Calculated properties

Compound  Theory  Ionization threshold energy of holes [eV]
4H-GaN (thickness 10 µm, doping 2e15 cm⁻³)  Golden-rule ionisation rates on PBE orbitals with energies corrected to HSE06  4.31